{"compound": "isolated system of one neutral tantalum atom and one neutral lead atom", "system": "lowest state found, E(AB) − E(A) − E(B)", "method": "scalar-relativistic r2SCAN", "remark": "not checked against measurements; lacks spin-orbit coupling, which matters here", "interaction energy (2 Å apart) [eV]": 3.167, "interaction energy (2.2 Å apart) [eV]": -0.251, "interaction energy (2.4 Å apart) [eV]": -1.700}
{"compound": "isolated system of one neutral lutetium atom and one neutral lead atom", "system": "lowest state found, E(AB) − E(A) − E(B)", "method": "scalar-relativistic MP2", "remark": "not checked against measurements", "interaction energy (1 Å apart) [eV]": 328.0, "interaction energy (1.1 Å apart) [eV]": 210.2}
{"compound": "isolated system of one neutral rhenium atom and one neutral thallium atom", "system": "lowest state found, E(AB) − E(A) − E(B)", "method": "scalar-relativistic CCSD(T)", "remark": "not checked against measurements; lacks spin-orbit coupling, which matters here", "interaction energy (2 Å apart) [eV]": 5.019, "interaction energy (2.4 Å apart) [eV]": 0.106}
{"compound": "an isolated pair of neutral Os and Ir atoms", "system": "lowest electronic state found, relative to the separate atoms", "method": "scalar-relativistic MP2", "remark": "not checked against measurements", "interaction energy (0.45 Å apart) [eV]": 7681.6, "interaction energy (0.5 Å apart) [eV]": 5381.4, "interaction energy (1 Å apart) [eV]": 300.5}